Computed values

Formula & Symmetry & Method & Cell volume per atom [A^3/atom] \\
\hline
Mg3AuZn2 & P4/mmm & PBEsol & 17.3 \\